Simulation summary

| crystal | theory | proportion of κ_lat due to intermode phonon tunnelling at 300 K (Boltzmann transport, r²SCAN+U) [%] | mean fractional phonon linewidth ⟨Γ/ω⟩ at T = 300 K from r²SCAN+U [%] |
|---|---|---|---|
| zircon GdVO4 | Boltzmann equation in r²SCAN+U | 4.37 | 2.0 |